Formula & Space group & Case & Theory & Remark & Result \\
\hline
orthorhombic Y$_6$Rh$_5$Ga(001) & Immm & 14.5 Å slab & PBEsol & - & WF 3.40 eV \\
rhombohedral Ga$_3$Al$_2$N$_3$P$_2$(11$\bar{2}$0) & R3m & 5.1 Å slab & HSE06 & - & calculated direct band gap 1.674 eV \\
tetragonal CsMnF$_4$ & P4/n & Zn-on-Mn substitution (ZnMn), 1 out of 4 & PBEsol+DMFT & - & largest lasting magnetic moment of any d shell in the paramagnetic regime 3.914 μB; maximum equal-time d-shell moment 3.976 μB \\
trigonal Hf$_2$ZrTi$_2$S$_{10}$ & P$\bar{3}$m1 & - & HSE06+D3(BJ) & - & calculated widest band gap in the vicinity of the Fermi level 1.116 eV; calculated E$_{LUMO}$ − E$_{HOMO}$ 1.116 eV \\
orthorhombic MgHg$_4$SeTe$_4$ & Imm2 & neutral Se-on-Hg antisite defect (SeHg) (site 1 of 4), 30-atom cell, μ$_i$ = μ$_i$(pure element) & PBEsol & - & defect formation energy 1.39 eV \\
monoclinic ScBiS$_3$(100) & P2$_1$/m & 12.2 Å slab & BEEF-vdW & - & electron affinity χ 5.98 eV \\
monoclinic Al$_6$PAs$_5$ & Cm & neutral Al-on-As antisite defect (AlAs) (site 2 of 3), 36-atom cell, μ$_i$ = μ$_i$(pure element) & rSCAN & doubtful: it includes the strain energy of another functional's geometry & defect formation energy 4.22 eV \\
cubic PdSbF$_6$ & Fm$\bar{3}$m & Bi-on-Sb substitution (BiSb), 1 out of 4 & r2SCAN & - & length of lattice vector a 8.478 angstrom; average nearest-neighbor distance at the 6-coordinate dopant site 2.245 angstrom; atomic volume change ΔΩ/Ω$_0$ 1.277 % \\